First-principles data

Task: estimate the HISS result for the O-site N dopant in amorphous InGaZnO (In/Ga/Zn = 3/1/1) (site: O, original bonds: O–Zn 1.91 Å, O–Zn 1.94 Å, O–In 2.10 Å) (remark: a learned potential made the glass; not checked against measurements, and a related check on crystals missed; a single hole may be bound too weakly; one site in one model; may include the glass's own relaxation).
Answer: (0/-) defect level below the bottom of the conduction band 0.27 eV and (0/-) defect level above the top of the valence band 2.85 eV

Q: What does HSE06 on r²SCAN geometries give for Si-site Ge impurity at the 90-degree Shockley partial dislocation in Si [No. 227] (Burgers vector 1/6⟨112⟩, line along ⟨110⟩, glide plane (111), core structure: glide set, with the double-period reconstruction, one defect per 15.4 Å of line) (remark: the same calculation in r2SCAN missed its lab check)?
A: The dislocation binding energy of the defect with charge 0, positive if attractive is 0.10 eV.

Q: What does LAK on r²SCAN geometries give for an O atom (bonded to 3 Ga at 1.86 to 1.93 Å) (the highest in coupling of 3 such) in amorphous Ga-Zn oxide (Ga:Zn = 5:1) (defect-free, quenched sample 1) (remark: such values missed their lab check; a learned potential made the glass)?
A: The nuclear quadrupole coupling constant C_Q of ¹⁷O is 6.16 MHz.

Task: estimate the hybrid DFT (HSE06) result for an O vacancy near the interface of monoclinic-phase HfO2(001) on an amorphous SiO2 layer (d = 2.6 Å from interface 2 into the monoclinic HfO2 layer, site with 4 Hf nearest neighbours) (remark: one site in one model).
Answer: total spin magnetisation in charge state +1 1 μB, shortest Hf···Hf separation across the vacancy, charge state +1 3.44 Å and highest Hirshfeld atomic spin density, on Hf, q = +1 0.21 μB

Q: What does PBE0-D3(BJ) give for the gas-phase reaction NbEt5 + H2O → NbEt4(OH) + C2H6 (remark: not checked against measurements; the barrier from the reactants' complex may be much higher)?
A: The enthalpy of activation at 298 K (one step, relative to separated reactants) is 18.7 kJ/mol and the entropy of activation at 298 K and 1 bar (elementary step, from separated reactants) is -157 J/(mol K).

Task: estimate the PBE0-D3(BJ)//ωB97X-D3(BJ) result for the gas-phase ion-pair formation e⁻ + GaMe2(SiCl3) → GaMe2⁺ + SiCl3⁻ + e⁻ (remark: not checked against measurements).
Answer: thermodynamic energy threshold E_thr at 0 K 6.15 eV

Task: estimate the one-shot HSE06 on r²SCAN+rVV10 orbitals and geometries result for a free-standing (011) slab of polar orthorhombic (Pca21) Hf0.5Zr0.5O2 with 4 cation layers (polar axis c, Hf and Zr in alternate planes, 1×2 cell, with 1 × (O²⁻ added on the positive face and O²⁻ taken off on the negative face) per 75 Å² cell, faces named by its polarization as cut) (remark: not checked against measurements; the film left that phase as it relaxed, and what it became depends on the search).
Answer: slab energy in excess of the bulk crystal divided by the total area of both surfaces 1.350 J m⁻², relative energy ΔE referenced to monoclinic P21/c bulk 855.8 meV per cation and E(film with charges on its faces) − E(bare film), per charge pair -2.764 eV

Task: estimate the HSE06 on r²SCAN geometries result for an O atom (bonded to 3 In at 2.07 to 2.12 Å) in amorphous In-Ga-Zn oxide (In:Ga:Zn = 2:1:1) (defect-free, quenched sample 3) (remark: such values missed their lab check; a learned potential made the glass).
Answer: nuclear quadrupole coupling constant C_Q of ¹⁷O 3.06 MHz